DFT results

crystal & space group & system & method & remark & result \\
\hline
ordered Hf₀.₅Zr₀.₅O₂ & No. 7 & carbon-nitrogen pair (C_O–N_O), polar orthorhombic phase, Hf and Zr in alternate (001) planes, charge +3, on the O site with 2 Hf at 2.04 to 2.13 Å and 1 Zr at 2.17 Å and the O site with 2 Hf at 2.13 to 2.25 Å and 2 Zr at 2.13 to 2.26 Å, atom: N with 1 C at 1.31 Å, 2 Hf at 2.22 to 2.45 Å and 2 Zr at 2.27 to 2.64 Å, part of the defect & r2SCAN ΔSCF & such values missed their lab check & N 1s binding energy minus that of nitrogen substituting for oxygen in charge state -1 3.30 eV; initial-state component of the N 1s XPS chemical shift, referenced to nitrogen substituting for oxygen in the -1 charge state 2.92 eV; final-state component of the N 1s CLS (vs. N_O with q = -1) 0.38 eV \\
(101) face of alpha-cristobalite SiO₂ carrying 4.9 hydroxyls per square nanometre as single silanols & - & N atom (in C4H14N3Zr; bonded to 2 C and Zr; one of 2 alike) of the adsorbed product of the step O-Zr(NMe2)3* + NH3 → O-Zr(NH2)(NMe2)2* + HNMe2 (earlier: Zr(NMe2)4 binds at O-H and loses NMe2 as HNMe2), surface coverage 0.61 nm⁻² & r2SCAN ΔSCF on r2SCAN+rVV10 geometries & not checked against measurements; the product may have lower forms & N 1s XPS chemical shift referenced to nitrogen bonded to 2 C and Zr in gaseous tetrakis(dimethylamido)zirconium(IV) 0.17 eV; initial-state ΔBE of N 1s (reference: N bonded to 2 C and Zr in Zr(NMe2)4 vapor) 0.65 eV; final-state (screening) part of the N 1s shift (relative to N bonded to 2 C and Zr in gaseous Zr(NMe2)4) -0.48 eV \\
Si(100)-(2×1), with one OH and one H on each dimer, and every OH on the same side of the row & - & N atom (in C6H19N3Sn; bonded to H, 2 C and Sn; donating an H bond to O) of reacted Sn(NMe2)4 (split into C6H19N3Sn (with H from the slab, on Si) and C2H6N (on Si)), coverage 0.85 per nm² & HSE06 ΔSCF on r2SCAN+rVV10 geometries & not checked against measurements; other products may be lower & N 1s binding energy shift with respect to N bound to 2 C and one Sn in gas-phase TDMASn 0.96 eV \\
cubic boron nitride & - & copper replacing boron, charge -2, atom: N with 3 B at 1.48 Å and 1 Cu at 1.83 Å, 1.8 Å from the defect & PBEsol ΔSCF on r2SCAN geometries & such values missed their lab check & N 1s core-level shift relative to the perfect crystal -2.73 eV \\
bare RuAl(110) & - & N atom (bonded to 2 N, and to Ru of the surface) of intact adsorbed benzotriazole, coverage 1.00 per nm² & PBEsol ΔSCF on r2SCAN+rVV10 geometries & not checked against measurements & core-level N 1s binding-energy shift (relative to N bonded to 2 N in gaseous benzotriazole, after adding the adsorbate-free surface's work function) -1.66 eV \\
OH-terminated m-HfO₂(-111) (terminal OH: 2.3 nm⁻², bridging OH: 2.3 nm⁻²) & - & N atom (in C2H7HfNO; bonded to 2 C and Hf, and to Hf of the surface) of the adsorbed product of the step (O)2Hf(NMe2)2* + H2O → (O)2Hf(NMe2)(OH)* + HNMe2 (earlier: Hf(NMe2)4 binds at O-H and loses NMe2 as HNMe2, then the grafted group loses NMe2 as HNMe2 to another O-H), surface coverage 0.76 nm⁻² & HSE06 ΔSCF on r2SCAN+rVV10 geometries & not checked against measurements; the product may have lower forms & N 1s binding energy shift relative to N bonded to 2 C and one Hf in gas-phase TDMAH 0.31 eV \\
Si₃N₄/Al₀.₂₅Ga₀.₇₅N (polar faces) & - & N atom (bonded to 2 Al at 1.88 to 1.90 Å and 2 Ga at 1.97 Å; 1.3 Å into the Al0.25Ga0.75N from the interface at the metal face (0001) of Al0.25Ga0.75N) in a stack & HSE06 ΔSCF & atoms' shifts narrowly missed their lab check; one small model of the interface & N 1s BE shift (reference: mean peak position inside the Al₀.₂₅Ga₀.₇₅N) -0.18 eV \\
Si4O5N2 on Si(001) & - & N atom (bonded to 1 B at 1.53 Å and 2 Si at 1.70 to 1.72 Å; bonded to the added B; 2.1 Å into the amorphous Si4O5N2 from the interface) at a Si dangling bond (backed by two N and one O) with B in place of the Si (charge 0; 1.6 Å into the amorphous Si4O5N2 from the interface) in a stack & PBEsol ΔSCF on HSE06 geometries & atoms' shifts narrowly missed their lab check; one small model of the interface & N 1s BE shift (reference: mean peak position inside the amorphous Si₄O₅N₂, defect absent) -0.17 eV; initial-state (IS) core-level shift ΔE_IS of N 1s, with the mean binding energy inside the defect-free amorphous Si₄O₅N₂ taken as zero 0.09 eV; final-state contribution to the N 1s core-level shift relative to the mean line inside defect-free amorphous Si₄O₅N₂ -0.26 eV \\
wurtzite aluminum nitride & No. 186 & germanium-vacancy pair (Ge_Al–Va_Al), charge -2, atom: N with 1 Ge at 1.79 Å and 2 Al at 1.82 Å, 1.8 Å from the defect & HSE06 ΔSCF on r2SCAN geometries & such values missed their lab check & N 1s core-level shift relative to the perfect crystal -1.57 eV \\
α-Al2O3 & R-3c & Ga on Al's site next to N on O's site, charge -1, atom: N with 3 Al at 1.82 to 1.90 Å and 1 Ga at 1.83 Å, part of the defect & r2SCAN ΔSCF & such values missed their lab check & N 1s binding energy minus that of nitrogen substituting for oxygen in charge state -1 0.37 eV; initial-state component of the N 1s XPS chemical shift, referenced to nitrogen substituting for oxygen in the -1 charge state 0.55 eV; final-state component of the N 1s CLS (vs. N_O with q = -1) -0.18 eV \\
wurtzite GaN & P63mc & Cl on N's site, charge +2, atom: N with 4 Ga at 1.89 to 1.97 Å, 3.3 Å from the defect & r2SCAN ΔSCF & such values missed their lab check & N 1s core-level shift relative to the perfect crystal 0.93 eV; N 1s initial-state CLS vs. defect-free bulk 0.94 eV; screening contribution to the N 1s binding-energy shift with respect to the pristine crystal -0.01 eV \\
InGaZnO4 & P2/m & Ga on Zn's site next to N on O's site, Ga and Zn ordered in rows, charge 0, on the O site with 2 Ga at 1.89 to 1.90 Å and 2 Zn at 1.99 to 2.34 Å, atom: N with 3 Ga at 1.89 to 2.00 Å and 1 Zn at 1.96 Å, part of the defect & HSE06 ΔSCF on r2SCAN geometries & such values missed their lab check & N 1s binding energy minus that of nitrogen substituting for oxygen in charge state -1 0.97 eV \\
pristine (010) facet of Pnma NiSi (smallest lattice constant b) & - & N atom (bonded to 2 Si and 2 Ni of the surface) of reacted NF3 (split into N (on Ni and Si) and 3 × F (on Si)), surface coverage 0.89 nm⁻² & r2SCAN ΔSCF on r2SCAN+rVV10 geometries & not checked against measurements; the thin slab distorts; the surface is metastable, as it has a lower form; other products may be lower & work-function-corrected N 1s binding energy shift vs. N with 3 bonded F neighbours in NF₃ vapour (Φ of the adsorbate-free surface added) -12.70 eV; initial-state N 1s binding energy shift (vs. N bound to 3 F in gaseous NF₃, work function of the adsorbate-free surface added) -7.33 eV; relaxation contribution to the N 1s chemical shift relative to N bonded to 3 F in the free NF₃ molecule, after addition of the adsorbate-free substrate's work function -5.37 eV \\
pristine Mo(110) & - & N atom (bonded to C and N, and to Mo of the surface) of intact adsorbed 1,2,4-triazole, surface coverage 0.89 nm⁻² & r2SCAN ΔSCF on r2SCAN+rVV10 geometries & not checked against measurements & core-level N 1s binding-energy shift (relative to N bonded to C and N in gaseous triazole, after adding the adsorbate-free surface's work function) -2.45 eV; initial-state part of the N 1s shift (relative to N bonded to C and N in gaseous triazole, after adding the adsorbate-free surface's work function) 1.10 eV; final-state (screening) part of the N 1s shift (relative to N bonded to C and N in gaseous triazole, after adding the adsorbate-free surface's work function) -3.55 eV \\
TiN(001)/a-HfO₂/TiN(001) stack with 5.2 extra O atoms per nm² & - & N atom (bonded to 5 Ti at 2.06 to 2.15 Å; 3.1 Å from the defect's centre; in the electrode's outer plane) at F on O's site (1.9 Å into the amorphous HfO2 from the electrode's outer plane) in a stack & LAK ΔSCF on r2SCAN geometries & atoms' shifts narrowly missed their lab check; one small model of the interface; the stack has a lower, rebuilt form & N 1s binding energy shift with respect to the same atom without the defect 0.12 eV \\
sinoite (disilicon dinitride oxide) & - & hydrogen interstitial, charge -1, atom: N with 3 Si at 1.69 to 1.98 Å, 3.5 Å from the defect & r2SCAN ΔSCF & such values missed their lab check & N 1s core-level shift relative to the perfect crystal -1.67 eV; N 1s initial-state CLS vs. defect-free bulk -1.47 eV; screening contribution to the N 1s binding-energy shift with respect to the pristine crystal -0.20 eV \\
bare Ge(100), with buckled dimers (p(2×2)) & - & N atom (in C2H6N; bonded to 2 C, and to Ge of the surface) of the adsorbed product of the step SiMe3(NMe2) → SiMe3* + NMe2*, coverage 0.78 per nm² & r2SCAN ΔSCF on r2SCAN+rVV10 geometries & not checked against measurements; the product may have lower forms & ΔE_B(N 1s) relative to N bound to one Si and 2 C in gaseous (CH3)3SiN(CH3)2 -1.25 eV; initial-state N 1s binding-energy shift vs. N bound to 2 C and Si in gas-phase (dimethylamino)trimethylsilane (DMATMS) 1.07 eV; final-state (relaxation) part of the N 1s binding-energy shift vs N bound to 2 C and one Si in gaseous (dimethylamino)trimethylsilane -2.32 eV \\
Si₂N₂O layer on the (001) surface of silicon & - & N atom (bonded to 2 Si at 1.63 to 1.64 Å with an angle of 153°; 0.0 Å from the defect's centre; 4.5 Å into the amorphous Si2N2O from the interface) at an N dangling bond (backed by two Si) (charge -1; 4.5 Å into the amorphous Si2N2O from the interface) in a stack & PBEsol ΔSCF on HSE06 geometries & atoms' shifts narrowly missed their lab check; one small model of the interface & N 1s BE shift (reference: mean peak position inside the amorphous Si₂N₂O, defect absent) -2.50 eV; initial-state (IS) core-level shift ΔE_IS of N 1s, with the mean binding energy inside the defect-free amorphous Si₂N₂O taken as zero -2.26 eV; final-state contribution to the N 1s core-level shift relative to the mean line inside defect-free amorphous Si₂N₂O -0.24 eV \\
hydroxyl-covered monoclinic ZrO₂(-111) with a bridging OH density of 4.5 × 10¹⁴ cm⁻² & - & N atom (in C12H33HfN4; bonded to 2 C and Hf, and to Zr of the surface) of reacted Hf(NEtMe)4 (turned into C12H33HfN4 (with H from the slab, on O and Zr)), surface coverage 0.75 nm⁻² & HSE06 ΔSCF on r2SCAN+rVV10 geometries & not checked against measurements; other products may be lower & N 1s core-electron binding energy (CEBE) relative to that of N with 2 C and one Hf as bonded neighbors in the free TEMAH molecule -0.20 eV \\
(0001) face of beta-Si₃N₄ bearing 6.0 NH₂ and 6.0 NH species per square nanometre & - & N atom (in C7H13N2Zr; bonded to 2 H and Zr; donating an H bond to N) of the adsorbed product of the step N-Zr(C5H5)(NMe2)2* + NH3 → N-Zr(C5H5)(NH2)(NMe2)* + HNMe2 (earlier: ZrCp(NMe2)3 binds at N-H and loses NMe2 as HNMe2), surface coverage 0.67 nm⁻² & PBEsol ΔSCF on r2SCAN+rVV10 geometries & not checked against measurements; the product may have lower forms & N 1s XPS peak shift in binding energy, referenced to N with 3 bonded H neighbours in NH₃ vapour -4.16 eV \\
Ir(111), with a quarter layer of O in fcc hollows (2×2) & - & N atom (bonded to 3 H, and to Ir of the surface) of intact adsorbed NH3, coverage 0.98 per nm² & PBEsol ΔSCF on r2SCAN+rVV10 geometries & not checked against measurements & work-function-corrected N 1s binding energy shift vs. N with 3 bonded H neighbours in NH₃ vapour (Φ of the adsorbate-free surface added) 0.40 eV \\
TiN(001)/a-SiO₂/TiN(001) stack with 1.7 extra O atoms per nm² & - & N atom (bonded to 6 Ti at 2.01 to 2.13 Å; 3.0 Å from the defect's centre; 4.2 Å into the electrode from the electrode's outer plane) at an N vacancy (4.2 Å into the electrode from the electrode's outer plane) in a stack & LAK ΔSCF on r2SCAN geometries & atoms' shifts narrowly missed their lab check; one small model of the interface & N 1s binding energy shift with respect to the same atom without the defect 0.10 eV \\
bare Ru(0001) & - & N atom (in C6H18HfN3; bonded to 2 C and Hf) of the adsorbed product of the step Hf(NMe2)4 → Hf(NMe2)3* + NMe2*, coverage 0.99 per nm² & r2SCAN ΔSCF on r2SCAN+rVV10 geometries & not checked against measurements; the product may have lower forms; the hole is probably overscreened in this small cell & N 1s CLS (reference: N bonded to 2 C and Hf in gaseous Hf(NMe2)4, adsorbate-free surface WF added) 0.13 eV; final-state (screening) part of the N 1s shift (relative to N bonded to 2 C and Hf in gaseous Hf(NMe2)4, after adding the adsorbate-free surface's work function) -1.65 eV \\
hydroxylated (0001) slab of wurtzite ZnO (bridging OH: 5.6 nm⁻²) & - & N atom (in C6H18HfN3; bonded to 2 C and Hf) of the adsorbed product of the step O-H* + Hf(NMe2)4 → O-Hf(NMe2)3* + HNMe2, surface coverage 0.92 nm⁻² & r2SCAN ΔSCF on r2SCAN+rVV10 geometries & not checked against measurements; the slab has an unscreened polarization field; the product may have lower forms & N 1s binding energy shift relative to N bonded to 2 C and one Hf in gas-phase TDMAH -1.87 eV; ΔBE_initial(N 1s) relative to N bound to 2 C and Hf in gas-phase TDMAHf -1.00 eV; N 1s binding-energy shift due to final-state effects, relative to nitrogen bonded to 2 C and Hf in gaseous tetrakis(dimethylamido)hafnium -0.87 eV \\
bare Rh(111) & - & N atom (in C2CoNO3; bonded to O and Co) of reacted Co(CO)3(NO) (split into C2CoNO3 (on Rh) and CO (on Rh)), coverage 1.01 per nm² & PBEsol ΔSCF on r2SCAN+rVV10 geometries & not checked against measurements; other products may be lower & N 1s core-electron binding energy shift (ΔCEBE) from the N with bonded neighbours O and Co in Co(CO)₃(NO) vapour, once the pre-adsorption work function is added to the surface value -3.06 eV \\
Si₃N₄/GaN (polar faces) & - & N atom (bonded to 1 H at 1.03 Å, 2 Si at 1.90 to 1.91 Å and 1 Ga at 2.11 Å; 4.0 Å from the defect's centre; 1.4 Å into the amorphous Si3N4 from the interface at the Ga face (0001) of GaN) at a Ga dangling bond (backed by three N) (charge +1; 1.1 Å into the GaN from the interface at the Ga face (0001) of GaN) in a stack & PBEsol ΔSCF on HSE06 geometries & atoms' shifts narrowly missed their lab check; one small model of the interface; includes this model's interface dipole & ΔBE(N 1s) vs. the interior average of defect-free GaN 1.91 eV; initial-state (IS) core-level shift ΔE_IS of N 1s, with the mean binding energy inside the defect-free GaN taken as zero 1.37 eV; N 1s final-state shift vs. the average peak position in the interior of the pristine GaN 0.54 eV \\
Al₀.₂₅Ga₀.₇₅N grown pseudomorphically on GaN(0001) & - & N atom (bonded to 1 H at 1.00 Å and 3 Ga at 1.95 to 1.96 Å; bonded to the added H; 1.2 Å into the GaN from the interface at the N face (000-1) of GaN) at interstitial H (charge +1; 0.2 Å into the GaN from the interface at the N face (000-1) of GaN) in a stack & PBEsol ΔSCF on HSE06 geometries & atoms' shifts narrowly missed their lab check; one small model of the interface; the alloy is an ordered stand-in & ΔBE(N 1s) vs. the interior average of defect-free GaN 1.05 eV; initial-state (IS) core-level shift ΔE_IS of N 1s, with the mean binding energy inside the defect-free GaN taken as zero 0.66 eV; N 1s final-state shift vs. the average peak position in the interior of the pristine GaN 0.39 eV \\
Si₃N₄ layer on the (001) surface of silicon & - & N atom (bonded to 2 Si at 1.64 to 1.68 Å with an angle of 130°; 0.2 Å into the amorphous Si3N4 from the interface) in a stack & r2SCAN ΔSCF on HSE06 geometries & atoms' shifts narrowly missed their lab check; one small model of the interface & ΔE_B(N 1s) referenced to the average line position inside the a-Si₃N₄ layer -2.22 eV \\